When a P-3m1 hexagonal La2O3 (11-20) film, free-standing, 8 cation layers (indexed with a = 3.9 Å, b = 3.9 Å, c = 6.1 Å, coverage of 2 H2O per 41 Å² on each surface) is calculated with r2SCAN+rVV10 (remark: not checked against measurements), the surface stress along the cell's 6.08 Å edge (positive if tensile) is 0.05 N/m, the surface stress perpendicular to the cell's 6.08 Å edge (positive if tensile) is 1.84 N/m and the magnitude of the shear surface stress along the cell's 6.08 Å edge is 0.02 N/m.